Computed values

Cs2AlGaC4O12 (P-1); HSE06; mean nearest-neighbour (NN) distance of gallium for a coordination number of 6 1.973 Å
LaPd8Cu4 (C2/m), Au substituting for Pd (12-fold site), 1 in 16; r²SCAN; density of states within about 0.4 eV of the Fermi energy 0.559 states/eV per atom
Sr$_3$As$_2$(010) slab (#71), 11.9-Å-thick slab; rev-vdW-DF2 (remark: doubtful: it includes the strain energy of another functional's geometry); surface energy γ 0.48 J m-2
ScIrAl$_2$(001) slab (#63), 10.5-Å-thick slab; LDA; density of states within about 0.2 eV of the Fermi energy 0.521 states/eV per atom
In$_2$Ga$_5$As$_5$Sb$_2$ (#8), neutral Ga vacancy defect (site 5 of 5), 42-atom supercell, elemental reference states; PBEsol (remark: doubtful); formation energy 1.57 eV
ordered Hf$_{0.5}$Zr$_{0.25}$Ti$_{0.25}$Se$_2$ (#10); rev-vdW-DF2; computed electronic gap between occupied and empty levels 0.091 eV
In$_5$Al (#65), neutral In vacancy defect (site 1 of 3), aluminum-rich, 36 atoms/cell; r2SCAN+SOC (remark: doubtful: the cells may differ in a second way, such as a distortion that only some of them made, so their differences needn't come from the stated change); formation energy -0.21 eV
CsLiPbSe$_2$, (001) thin film, with a thickness of about 10 Å, orientation given in the ordered crystal's own axes; mTASK; electron affinity (EA) 0.69 eV
GaB$_3$N$_2$P$_2$ (#8), neutral B antisite on the Ga site (3-fold site), 32 atoms per supercell; LDA; density of states within about 0.4 eV of the Fermi energy 0.111 states/eV per atom
EuTiO3Cl (C2/m), (110) surface, 10.7 Å film; HSE06 (remark: doubtful); computed energy band gap 2.68 eV
Mn$_4$CuS$_8$ (#216); WC (remark: not the ground state); magnetic moment 0.86 Bohr magnetons per atom
Ti3C2O (C2/m), (010) surface, 4.5 Å film; LDA; density of states within about 0.2 eV of the Fermi energy 0.346 states/eV per atom